Calculated properties

[r2SCAN+rVV10] monoclinic TlTe₂S₄ (C2): electrons per atom (filled shells, Tl 6s) = 1.9, band centre from the valence band top (filled shells, Tl 6s) = -4.26 eV, electrons per atom (filled shells, Tl 6p) = 1.0, electrons per atom (filled shells, Te 5s) = 1.9, band centre from the valence band top (filled shells, Te 5s) = -11.46 eV, electrons per atom (filled shells, Te 5p) = 3.2
[r2SCAN] tetragonal BiGaPd₅ (P4/mmm): states at the Fermi level per eV per atom of its element (Pd 4d) = 0.12, states at the Fermi level per eV per atom of its element (Ga 4s) = 0.027, states at the Fermi level per eV per atom of its element (Ga 4p) = 0.24, states at the Fermi level per eV per atom of its element (Bi 6s) = 0.045, states at the Fermi level per eV per atom of its element (Bi 6p) = 0.27